Calculated properties

1. monoclinic zirconium dioxide (space group P2₁/c), F_{O}–Y_{Zr}, charge -1, spin 1/2, on the O site with 3 Zr at a mean 2.09 Å, about C1 symmetry, nucleus: Zr with 7 O at 2.05 to 2.29 Å, 5.71 Å from the atom with the most spin: DFT-HSE06 (remark: not checked against measurements) quadrupole coupling eQVzz/h of ⁹¹Zr -25.0 MHz, field-gradient asymmetry η 0.20
2. HfZrO4 (space group Pc), La on Zr's site next to W on Hf's site, polar orthorhombic phase, Hf and Zr in alternate (001) planes, charge 0, spin 1/2, about C1 symmetry, nucleus: Zr with 7 O at 2.03 to 2.26 Å, 3.48 Å from the atom with the most spin: r2SCAN on HSE06 geometries (remark: not checked against measurements) quadrupole coupling eQVzz/h of ⁹¹Zr 15.8 MHz